DFT results

Task: estimate the r²SCAN+rVV10 result for matlockite-type barium hydride bromide (for T = 300 K).
Answer: lattice thermal conductivity 3.5 W/(m K), k_L (no isotope scattering) 3.6 W/(m K), lattice thermal conductivity κ_L for 100 nm grains 2.8 W/(m K), lattice contribution to the thermal diffusivity 2.8 mm²/s, volumetric heat capacity at constant volume 1.28 MJ/(m³ K) and heat-capacity-weighted phonon–phonon linewidth in per cent of frequency 2.1

Task: estimate the r²SCAN + spin-orbit coupling result for positive charge carriers (holes) in AlGaO3 (space group #33) (remark: The holes are so heavy that they may hop rather than move in bands, which the calculation assumes).
Answer: thermopower at 900 K for a doping level of 1e+18 cm⁻³ 867 uV/K, thermopower at 900 K for a doping level of 1e+19 cm⁻³ 669 uV/K, thermopower at 900 K for a doping level of 1e+20 cm⁻³ 470 uV/K and thermopower at 900 K for a doping level of 1e+21 cm⁻³ 272 uV/K

Q: What does HSE06 + spin-orbit coupling give for Cu4Te4Ti (space group #121)?
A: The Seebeck coefficient at zero doping and T = 900 K is 87 uV/K.

Task: estimate the r²SCAN + spin-orbit coupling result for positive charge carriers (holes) in Al2Mg3N4 (space group #15).
Answer: maximum S²σ/τ at room temperature 15 ×10¹⁰ W/(m K² s), maximum S²σ/τ at 600 K 29 ×10¹⁰ W/(m K² s) and maximum S²σ/τ at 900 K 39 ×10¹⁰ W/(m K² s)